crystal	symmetry	theory	remark	result	observed
Bi6TeO12	R-3	HSE06	-	electronic permittivity 5.12; refractive index 2.26; birefringence 0.118; reflectance below the gap 0.150; electronic polarisability 41.1 Å³ per formula unit	-
Mo1 O5 P1	P4/n	r2SCAN+U+rVV10 and HSE06	-	electronic permittivity 3.84; ionic permittivity 4.43; refractive index 1.96; birefringence 0.061; reflectance below the gap 0.105; electronic polarisability 9.22 Å³ per formula unit	-
MgCoMnO4	P2/m	r2SCAN+U and HSE06	-	electronic permittivity 4.46; ionic permittivity 6.13; refractive index 2.11; birefringence 0.551; reflectance below the gap 0.128; electronic polarisability 9.37 Å³ per formula unit	-
YAgZrS4	Imma	r²SCAN	-	electronic permittivity 7.32; ionic permittivity 13.9; refractive index 2.71; birefringence 0.091; reflectance below the gap 0.212; electronic polarisability 26.8 Å³ per formula unit	-
ZnVO3	P-1	r2SCAN+U and HSE06	-	electronic permittivity 4.97; ionic permittivity 15.7; refractive index 2.23; birefringence 0.315; reflectance below the gap 0.145; electronic polarisability 7.05 Å³ per formula unit	-
double perovskite Ca$_{2}$ScSbO$_{6}$	-	r²SCAN	-	electronic permittivity 3.89; ionic permittivity 13.9; refractive index 1.97; birefringence 0.013; reflectance below the gap 0.107; electronic polarisability 14.2 Å³ per formula unit	-
AlGeTe	R-3m	HSE06	-	electronic permittivity 8.71; refractive index 2.95; birefringence 0.484; reflectance below the gap 0.244; electronic polarisability 14.5 Å³ per formula unit	-
La1 O16 V4 Y3	C222	HSE06	-	electronic permittivity 3.76; refractive index 1.94; birefringence 0.182; reflectance below the gap 0.102; electronic polarisability 37.8 Å³ per formula unit	-
Be1 Hg3 S4	I-42m	HSE06	-	electronic permittivity 7.07; refractive index 2.66; birefringence 0.035; reflectance below the gap 0.206; electronic polarisability 28.7 Å³ per formula unit	-
olivine-type calcium thiosilicate	-	r²SCAN	-	electronic permittivity 4.08; ionic permittivity 3.71; refractive index 2.02; birefringence 0.067; reflectance below the gap 0.114; electronic polarisability 20.9 Å³ per formula unit	-
Ba7 O21 Ta4 Ti2	R-3m	r²SCAN	-	electronic permittivity 4.57; ionic permittivity 32.9; refractive index 2.14; birefringence 0.126; reflectance below the gap 0.131; electronic polarisability 61.9 Å³ per formula unit	-
Cl2 O3 Sb2 Zn1	Pnma	HSE06	-	electronic permittivity 3.84; refractive index 1.96; birefringence 0.052; reflectance below the gap 0.105; electronic polarisability 17.6 Å³ per formula unit	-
Na3Rh(NO2)6	R-3m	HSE06	-	electronic permittivity 2.73; refractive index 1.65; birefringence 0.124; reflectance below the gap 0.061; electronic polarisability 23.5 Å³ per formula unit	-
Cs1 O2 Sb1	C2/c	r²SCAN	-	electronic permittivity 3.38; ionic permittivity 5.91; refractive index 1.84; birefringence 0.233; reflectance below the gap 0.087; electronic polarisability 10.2 Å³ per formula unit	-
S6 Sn1 Te2	C2/m	HSE06	-	electronic permittivity 10.7; refractive index 3.26; birefringence 1.273; reflectance below the gap 0.282; electronic polarisability 39.9 Å³ per formula unit	-
O12 W1 Y6	R-3	HSE06	-	electronic permittivity 3.96; refractive index 1.99; birefringence 0.047; reflectance below the gap 0.110; electronic polarisability 30.4 Å³ per formula unit	-
Ca4 O9 V2	P-3c1	r²SCAN	-	electronic permittivity 4.39; refractive index 2.10; birefringence 0.002; reflectance below the gap 0.125; electronic polarisability 23.7 Å³ per formula unit; highest polar longitudinal frequency 775 cm-1	-
Be1 Ca2 O7 Si2	P-42$_{1}$m	HSE06	-	electronic permittivity 2.77; refractive index 1.66; birefringence 0.010; reflectance below the gap 0.062; electronic polarisability 12.1 Å³ per formula unit	refractive index = 1.664 (gugiaite, at 589 nm, single value)
Cu1 In1 S4 Si1	I-4	HSE06	-	electronic permittivity 5.58; refractive index 2.36; birefringence 0.013; reflectance below the gap 0.164; electronic polarisability 22.0 Å³ per formula unit	-
Ca2 O9 P2 Ti1	Cc	r²SCAN	-	electronic permittivity 3.50; ionic permittivity 20.1; refractive index 1.87; birefringence 0.084; reflectance below the gap 0.092; electronic polarisability 17.3 Å³ per formula unit	-
F1 Na1 Ni1 O4 S1	C2/c	r2SCAN+U and HSE06	-	electronic permittivity 2.55; refractive index 1.60; birefringence 0.040; reflectance below the gap 0.053; electronic polarisability 7.36 Å³ per formula unit; highest polar longitudinal frequency 1198 cm-1	-
S1 Se1 Si1	P2$_{1}$/c	HSE06	-	electronic permittivity 4.63; refractive index 2.15; birefringence 0.336; reflectance below the gap 0.134; electronic polarisability 9.81 Å³ per formula unit	-
Ba1 Ca1 Se3 Zn1	Cmcm	r2SCAN and r2SCAN+rVV10	-	electronic permittivity 5.49; ionic permittivity 6.62; refractive index 2.34; birefringence 0.074; reflectance below the gap 0.161; electronic polarisability 23.2 Å³ per formula unit	-
Ir1 O4 Sr1	C2/c	PBEsol+U	-	electronic permittivity 9.21; ionic permittivity 7.67; refractive index 3.03; birefringence 1.216; reflectance below the gap 0.254; electronic polarisability 15.6 Å³ per formula unit	-
Hf1 Mn1 O6 Ti1	P4$_{2}$nm	HSE06	-	electronic permittivity 5.95; refractive index 2.44; birefringence 0.154; reflectance below the gap 0.175; electronic polarisability 14.4 Å³ per formula unit	-
Ag1 Co1 Cr1 F6	P-31c	HSE06	-	electronic permittivity 2.39; refractive index 1.55; birefringence 0.055; reflectance below the gap 0.046; electronic polarisability 9.38 Å³ per formula unit	-
KIn(C$_{2}$O$_{4}$)$_{2}$·4H$_{2}$O	I4$_{1}$/a	r2SCAN and r2SCAN+rVV10	-	electronic permittivity 2.43; ionic permittivity 2.88; refractive index 1.56; birefringence 0.002; reflectance below the gap 0.048; electronic polarisability 20.5 Å³ per formula unit	-
Cl8 Hg2 Pd1 Tl2	C2/m	HSE06	-	electronic permittivity 3.90; refractive index 1.98; birefringence 0.170; reflectance below the gap 0.108; electronic polarisability 39.8 Å³ per formula unit	-
cadmium oxyorthosilicate	P4/nmm	r²SCAN	-	electronic permittivity 4.03; ionic permittivity 11.9; refractive index 2.01; birefringence 0.018; reflectance below the gap 0.112; electronic polarisability 14.0 Å³ per formula unit	-
Cr1 Hf1 O6 Ti1	P4$_{2}$nm	r2SCAN+U and HSE06	has imaginary modes	electronic permittivity 6.21; refractive index 2.49; birefringence 0.017; reflectance below the gap 0.183; electronic polarisability 14.7 Å³ per formula unit; highest polar longitudinal frequency 819 cm-1	-
Ba2 O6 W1 Y1	P4$_{2}$/m	r2SCAN+U and HSE06	-	electronic permittivity 4.92; ionic permittivity 24.2; refractive index 2.22; birefringence 0.125; reflectance below the gap 0.143; electronic polarisability 20.2 Å³ per formula unit	-
As2 Ba2 O1 Zn2	C2/m	HSE06	-	electronic permittivity 8.00; refractive index 2.83; birefringence 0.311; reflectance below the gap 0.228; electronic polarisability 26.6 Å³ per formula unit	-